Computed values

Q: What does DFT (PBEsol) give for Cu2AuAl (space group No. 225) (remark: without LO-TO splitting)?
A: The highest zone-center phonon is 241 cm-1.

Q: What does WC give for Sr3MgNb2O9 (space group No. 164) (-0.5% uniaxial strain along [11-20]) (remark: doubtful)?
A: The hole mass (harmonic mean over directions) is 1.231 m_e.

Q: What does r2SCAN meta-GGA give for Fe2PtPd (space group No. 139)?
A: The density of states within about 0.2 eV of the Fermi level is 0.557 states/eV per atom, the mean Fermi velocity is 5.062 10⁵ m/s, the spin polarisation near the Fermi level is -59.90 % and the largest spin moment on one atom is 3.339 μB.

Q: What does DFT (PBE) give for ordered Sn0.5Ge0.5O2 (space group No. 65)?
A: The formation energy is -1.58 eV/atom.